Bi on the P site in zinc-blende gallium phosphide (space group F-43m) was studied in DD-RSH-CAM, where its nearest-neighbour Bi–Ga distance, charge state +1 equals 2.59 Å and its bismuth displacement from the lattice site in the +1 charge state equals 0.04 Å.